First-principles data

Mo1 N2 Ti1 in #194, at 16 GPa
functional: r2SCAN meta-GGA
near-Fermi-level density of states (DOS, window half-width ≈ 0.2 eV): 0.582 states/eV per atom

Fe1 O6 Sr2 Zr1 in #225
functional: r2SCAN meta-GGA
near-Fermi-level density of states (DOS, window half-width ≈ 0.2 eV): 0.379 states/eV per atom
spin polarization near E_F: -99.99 %
largest atomic spin magnetic moment: 1.767 μ_B

Li2 Sc1 Ta1 in #25, +0.75% uniaxial strain along [100]
functional: r2SCAN meta-GGA
remark: doubtful: the average over energy may be far from the value at the Fermi level itself, and can even change the other way
near-Fermi-level density of states (DOS, window half-width ≈ 0.2 eV): 0.690 states/eV per atom

ordered PtNiSi0.5Ge1.5 in #6, +3% biaxial strain in the (001) plane
functional: DFT (PBEsol)
near-Fermi-level density of states (DOS, window half-width ≈ 0.2 eV): 0.306 states/eV per atom
strain energy per atom: 16.98 meV/atom
average in-plane stress (tensile positive): 6.215 GPa

Cu1 P3 Pb4 in #187, at 1 GPa
functional: DFT (PBEsol)
near-Fermi-level density of states (DOS, window half-width ≈ 0.2 eV): 0.592 states/eV per atom

Al1 As1 P1 Sb1 in #160
functional: DFT (PBE)
near-Fermi-level density of states (DOS, window half-width ≈ 0.2 eV): 0.346 states/eV per atom

Se4 Sn1 Ta1 in #164
functional: r2SCAN+rVV10
near-Fermi-level density of states (DOS, window half-width ≈ 0.2 eV): 0.327 states/eV per atom

W2SiGe in Pmmm
functional: TPSS
near-Fermi-level density of states (DOS, window half-width ≈ 0.2 eV): 0.660 states/eV per atom
average v_F: 6.363 10⁵ m/s

As2 Ba1 Ni2 in #12, +0.8% biaxial strain in the (001) plane
functional: PBE+SOC
near-Fermi-level density of states (DOS, window half-width ≈ 0.2 eV): 0.701 states/eV per atom

1T-titanium(IV) selenide, +0.75% biaxial strain in the (0001) plane
functional: PBE+D2
near-Fermi-level density of states (DOS, window half-width ≈ 0.2 eV): 0.306 states/eV per atom
average v_F: 4.021 10⁵ m/s

rocksalt europium sulphide, +1.6% uniaxial strain along [111]
functional: DFT (PBE)
remark: doubtful
near-Fermi-level density of states (DOS, window half-width ≈ 0.2 eV): 0.721 states/eV per atom
spin polarization near E_F: 83.15 %

RhCo2 in P-3m1, +2% biaxial strain in the (0001) plane, other dimensions held
functional: DFT (PBEsol)
near-Fermi-level density of states (DOS, window half-width ≈ 0.2 eV): 1.141 states/eV per atom
spin polarization near E_F: -7.95 %
largest atomic spin magnetic moment: 1.742 μ_B
strain energy per atom: 17.36 meV/atom
average in-plane stress (tensile positive): 10.96 GPa

TaW2N3 in P-6m2
functional: DFT-LDA
near-Fermi-level density of states (DOS, window half-width ≈ 0.2 eV): 0.404 states/eV per atom

antiperovskite Fe3ZnC, +1.6% biaxial strain in the (001) plane, other dimensions held
functional: DFT (PBEsol)
near-Fermi-level density of states (DOS, window half-width ≈ 0.2 eV): 0.717 states/eV per atom
spin polarization near E_F: -73.84 %
largest atomic spin magnetic moment: 1.477 μ_B
strain energy per atom: 9.386 meV/atom
average in-plane stress (tensile positive): 8.708 GPa

Ca1 Ge2 Mg1 Si2 in #160, -1.5% uniaxial strain along [1-100]
functional: DFT (PBEsol)
near-Fermi-level density of states (DOS, window half-width ≈ 0.2 eV): 0.213 states/eV per atom
strain energy per atom: 1.476 meV/atom
tension-positive uniaxial stress: -1.504 GPa

Mg1 Sr1 in #221, on the lattice of SrCd
functional: DFT (PBE)
near-Fermi-level density of states (DOS, window half-width ≈ 0.2 eV): 0.822 states/eV per atom
average v_F: 4.868 10⁵ m/s